1. Y$_3$InN$_4$ [Pm$\bar{3}$m, No. 221]: DFT (r2SCAN) theoretical density 6.37 g cm⁻³, E$_{coh}$ 5.66 eV/atom, Fermi-level density of states 0.005 per eV per atom
2. Pb$_2$CuReO$_6$ [P$\bar{1}$, No. 2]: hybrid DFT (HSE06) calculated band gap E$_g$ 2.82 eV